Within DFT-HSE06, a substitutional iridium impurity at the cadmium site (IrCd) in Cd1 Mg3 Te4 [P-43m] (chemically ordered alloy) is found to have an emission width at 300 K (hole capture at charge -1) of 0.32 eV.
Within HSE06 on r2SCAN+rVV10 geometries, polar orthorhombic (Pca21) HfO2 with Er on 6.25% of the cation sites and compensating vacancies on 1.56% of the O sites ((001) epitaxial film, biaxial strain of +2%, alloy modelled by one Hf30Er2O63 SQS, spatially uniform switching via a tetragonal structure) (remark: the tetragonal structure is no minimum here, so the path may pass by others; 4f levels left out) is found to have a calculated band gap (at the transition state) of 5.45 eV.
Within r2SCAN on r2SCAN+rVV10 geometries, one triplet O2 molecule in Y2O3 with an amorphous structure (min.-energy site, 1 cell, d(center–nearest atom) = 1.74 Å in pristine glass, min. contact d(O···O) = 2.43 Å) (remark: not checked against measurements; a learned potential made the glass; bonds of the glass change; the search can miss sites where the gas takes an electron or reacts; the gas is partly an ion, which semilocal DFT favours) is found to have a solution energy (from the free gas, negative if bound) of 0.71 eV.
Within r2SCAN ΔSCF on r2SCAN+rVV10 geometries, a surface N atom (bonded to 3 Ga, and to Cl of the adsorbate; level with the adsorbate-free surface's top heavy atom) beside reacted Cl2 (split into Cl (on N) and Cl (on Ga)) on clean GaN(10-10) surface (surface concentration Γ = 1.01 nm⁻²) (remark: its lab check passed, but had no case like this; other products may be lower; less sure, as electrons probably drifted into a level that the hole pulls down) is found to have a core-level N 1s binding energy (from the vacuum level of the adsorbate-free surface, calibrated to one measured line) of 403.60 eV, a core-level N 1s binding-energy shift (relative to the substrate's own line) of 1.81 eV and a final-state (screening) part of the N 1s shift (relative to the substrate's own line) of 0.32 eV.